Calculated properties

DFT (PBE) gives B2 YZn (Pm-3m, no. 221) a magnetic moment of 0.00 μB per atom. DFT (PBEsol) predicts that Pd2In3 (P-3m1, no. 164) has a magnetic moment of 0.00 μB per atom.